Calculated properties

C2/m HgCdO2(100) on F-43m TbNiSb(110) | r²SCAN+rVV10 with HSE06 band edges (remark: 4f levels left out) | valence offset (film less substrate) -1.76 eV | conduction offset (film less substrate) -0.354 eV
Ni(111) on LaInO$_{3}$(100) | r²SCAN+rVV10 (remark: this method failed a lab check: a work of adhesion's change between two substrates) | work of separation 1.77 J/m² | work of adhesion (at most twice the metal's surface energy) 1.77 J/m² | contact angle 106 degrees
cubic BeS(111)A grown on monoclinic Y$_{2}$SiO$_{5}$(10$\bar{1}$), coincidence cell 2 | r²SCAN+rVV10 with HSE06 band edges | valence offset (film less substrate) 1.98 eV | conduction offset (film less substrate) -0.500 eV
orthorhombic ScAlN$_{2}$(010) [wurtzite (10-10)] grown on trigonal SiO$_{2}$(10$\bar{1}$1), coincidence cell 4 | r²SCAN+rVV10 with HSE06 band edges | valence offset (film less substrate) 2.85 eV | conduction offset (film less substrate) -0.801 eV
cubic C(100) grown on tetragonal ZrO$_{2}$(001) | r²SCAN+rVV10 with HSE06 band edges | valence offset (film less substrate) 3.77 eV | conduction offset (film less substrate) 3.38 eV
P6/mmm NbB2(10-11) on P-4m2 HgCdTe2(100) [zincblende (110)] | r²SCAN+rVV10 | shortest distance across 2.26 Å | interface dipole 0.0236 eV
orthorhombic Na$_{2}$PtO$_{2}$(010) grown on orthorhombic CaCl$_{2}$(110), coincidence cell 2 | r²SCAN+rVV10 | work of separation 1.07 J/m² | shortest distance across 2.26 Å | interface dipole -2.09 eV
tetragonal Y$_{2}$BiO$_{2}$(103) grown on tetragonal InGaP$_{2}$(100) [zincblende (110)] | r²SCAN+rVV10 (remark: this method failed a lab check: work of separation) | work of separation 0.849 J/m²
B2 TiTc(110) grown on hexagonal WC(10$\bar{1}$0), coincidence cell 3 | r²SCAN+rVV10 | work of separation 5.76 J/m² | shortest distance across 1.92 Å | contact potential -0.905 eV
CdZnTe$_{2}$(001)/Cd interface | r²SCAN with HSE06 band edges (remark: this method failed a lab check: a barrier's change between two contacts on one III–V crystal; this method failed a lab check: a barrier's change between two nitrides or other such compounds on Si or Ge) | electron barrier 0.471 eV | hole barrier 1.01 eV
L-Mg$_{2}$NF(001) grown on cubic InP(100) | r²SCAN+rVV10 | work of separation 1.21 J/m² | shortest distance across 2.23 Å | interface dipole -1.17 eV
monoclinic CuAl(11$\bar{2}$) grown on cubic HfO$_{2}$(110) | r²SCAN+rVV10 (remark: this method failed a lab check: work of separation) | work of separation 1.81 J/m²
cubic Si(111) grown on cubic BP(111)B, coincidence cell 2 | r²SCAN+rVV10 with HSE06 band edges | valence offset (film less substrate) 0.535 eV | conduction offset (film less substrate) -0.300 eV
TiSe$_{2}$/ML GeS contact | r²SCAN+rVV10 | unrelaxed work of separation 0.322 J/m² | spacing 3.15 Å | work function of the contact 5.52 eV | change of vacuum level on adding the sheet -0.263 eV
Pm-3m TmIn3(100) on P63cm GdInO3(10-10) | r²SCAN+rVV10 with HSE06 band edges (remark: this method failed a lab check: a barrier's change between two metals on one substrate; 4f levels left out) | electron barrier -0.150 eV | hole barrier 3.69 eV
rhombohedral KLaS$_{2}$(10$\bar{1}$4) grown on cubic InP(110) | r²SCAN+rVV10 with HSE06 band edges | valence offset (film less substrate) -1.30 eV | conduction offset (film less substrate) 0.768 eV